crystal	space group	functional	result
Na2KBN2	I4/mmm	HSE06	theoretical bandgap 3.09 eV
In2CaS4	P3m1	r²SCAN	net magnetic moment μ 0.00 μB per atom